| Compound | Symmetry | Case | Theory | E<sub>surf</sub> [J/m²] | experimental value |
|---|---|---|---|---|---|
| (1 1 0)-oriented ZB InP surface | - | top layer InP, then InP | r2SCAN+rVV10 | 0.85 | surface energy 0.86 J/m² (single crystal, (110) face, indentation bend fracture) |
| (0 1 0)-oriented Hf<sub>3</sub>O<sub>3</sub>N<sub>2</sub> surface | Cmcm | top layer 2 O, then 2 Hf | r²SCAN | 1.30 | - |
| Ba2Sb | I4/mmm | (110) surface, ending in half a plane of Ba over BaSb | r2SCAN+rVV10 | 0.44 | - |
| (0 0 1)-oriented TcAl<sub>6</sub> surface | Cmcm | top layer half a plane of Al, then Al | r²SCAN | 1.60 | - |
| La2ScRhO6 | P21/c | (010) surface, ending in 2 O over La | r²SCAN | 1.46 | - |
| rock-salt YBi | Fm-3m | (100) surface, ending in YBi over YBi | r2SCAN+rVV10 | 0.69 | - |
| Ca2Pd3Ge | R-3m | (10-11) surface, ending in half a plane of Pd over Ca | r²SCAN | 1.09 | - |
| (0001)-oriented LaRh<sub>3</sub> surface | R-3m | top layer half a plane of Rh, then La | r²SCAN | 1.48 | - |